[SG4] ordered In₀.₄Ga₀.₆Sb in I4̄m2, neutral vacant indium site (Va_In), 30-atom host supercell, chemical potentials taken from the elemental phases (remark: doubtful: it includes the strain energy of another functional's geometry): formation energy = 2.00 eV
[DFT (PBEsol)] As1 Fe2 P1 Sr1 in I4mm, neutral vacant strontium site (Va_Sr), 25-atom host supercell, chemical potentials taken from the elemental phases: formation energy = 3.20 eV